{"formula": "Cd4SnSiO8", "sg": "P2/m", "case": "at 6 GPa", "xc": "HSE06@PBE", "computed smallest direct gap [eV]": 2.450}
{"formula": "BiGaCl6", "sg": "No. 148", "xc": "DD-r²SCANH", "computed smallest direct gap [eV]": 4.499}